crystal  symmetry  functional  magnetization M [Bohr magnetons per atom]  expt.
gamma′-Fe4N  Pm-3m  LDA  2.0  saturation moment per atom = 1.77 μB (γ′, antiperovskite, 0 K)